{"compound": "TiNbAl4", "space_group": "Pm", "method": "DFT (r2SCAN)", "remark": "doubtful", "energy of mixing from TiAl2 and NbAl2 in the Cmmm structure [meV/atom]": -9.212}